When the (110) surface of ZrRhAu (I4mm) (12.1 Å film) is calculated with MGGAC, the N(E) within ~0.2 eV of E_F is 0.597 states/eV per atom. When the (110) facet of MnFeAs (F-43m) (3.8 Å film) is calculated with MS-PBEl (remark: doubtful), the N(E) within ~0.2 eV of E_F is 0.423 states/eV per atom, the spin polarisation of the electronic states near the Fermi level is 33.33 % and the maximum atom-resolved spin moment is 3.417 Bohr magnetons. We ran PBEsol on the (010) facet of Hf₂Se₃ (C2/c) (16.7 Å film) and found that its N(E) within ~0.2 eV of E_F is 0.490 states/eV per atom. When the (11-20) facet of BaPdZnAl (R3m) (10.9 Å film) is calculated with r2SCAN+SOC, the N(E) within ~0.2 eV of E_F is 0.624 states/eV per atom.